Calculated properties

| Compound | Symmetry | Method | Remark | Result |
|---|---|---|---|---|
| In2SrBaO5 | Cc | SevenNet-0 (machine-learned potential) | - | volume per atom 16.9 Å³/atom |
| C3Si | P3m1 | PET-OMat-S (machine-learned potential) | without LO-TO splitting | highest-frequency Γ mode without LO–TO splitting 1084 1/cm |